Computed values

- rhombohedral B4C (R-3m), neutral Va_B (next to 5 B and 1 C), 30-atom cell, C-rich growth conditions: MACE-MPA-0 (machine-learned potential) defect formation energy 2.74 eV
- (110) CdAg2Li surface (Fm-3m), 4.6 Å thick layer: r2SCAN+D4 (remark: doubtful: it includes the strain energy of another functional's geometry) surface energy 0.88 J/m²